First-principles data

Task: estimate the ωB97X-D3(BJ) result for gaseous HiPr-amd (HiPr-amd: N,N'-diisopropylacetamidine, iPr-amd: N,N'-diisopropylacetamidinate).
Answer: dipole moment μ 2.27 D

Task: estimate the PBE0-D3(BJ) result for gaseous S(OEt)2.
Answer: electric dipole moment 1.53 D, HOMO energy, E$_{HOMO}$ -6.22 eV, calculated ε$_{LUMO}$ − ε$_{HOMO}$ 6.07 eV, ZPVE 373.5 kJ/mol, standard entropy S° at 298 K 394 J/(mol K) and harmonic frequency of the mode with the highest IR intensity 1062 cm^-1

Task: estimate the scalar-relativistic r2SCAN result for a free pair of neutral manganese and yttrium atoms (lowest electronic state found, positive when Y carries the partial positive charge).
Answer: net electric dipole at a pair distance of 0.6 Å -2.97 D, net electric dipole at a pair distance of 0.7 Å -2.61 D, net electric dipole at a pair distance of 0.8 Å 0.72 D, net electric dipole at a pair distance of 0.9 Å 0.26 D, net electric dipole at a pair distance of 1 Å 0.02 D and net electric dipole at a pair distance of 1.1 Å 0.03 D

Task: estimate the ωB97X-D3(BJ) result for gaseous BBr2CH2CH3.
Answer: dipole moment μ 1.62 D

Q: What does PBE0-D3(BJ) give for gaseous B(NH2)2(NMe2)?
A: The electric dipole moment is 0.40 D, the HOMO energy, E$_{HOMO}$ is -5.91 eV, the calculated ε$_{LUMO}$ − ε$_{HOMO}$ is 5.67 eV, the ZPVE is 369.3 kJ/mol, the standard entropy S° at 298 K is 366 J/(mol K) and the harmonic frequency of the mode with the highest IR intensity is 1633 cm^-1.

Task: estimate the scalar-relativistic r2SCAN result for a free pair of neutral arsenic and ruthenium atoms (lowest electronic state found, positive when Ru carries the partial positive charge).
Answer: net electric dipole at a pair distance of 0.7 Å -2.70 D, net electric dipole at a pair distance of 0.8 Å -1.67 D, net electric dipole at a pair distance of 0.9 Å -1.07 D, net electric dipole at a pair distance of 1 Å -0.22 D, net electric dipole at a pair distance of 1.1 Å -2.93 D and net electric dipole at a pair distance of 1.2 Å -2.15 D

Task: estimate the PBE0-D3(BJ) result for gaseous RhO2.
Answer: dipole moment μ 0.88 D, HOMO eigenvalue -7.63 eV, calculated HOMO–LUMO separation 3.08 eV, zero-point vibrational energy 13.0 kJ/mol and standard entropy S° at 298 K 270 J/(mol K)

Task: estimate the ωB97M-V without VV10//ωB97X-D3(BJ) result for gaseous GaEtCl2 (name: dichloro(ethyl)gallium).
Answer: μ 3.05 D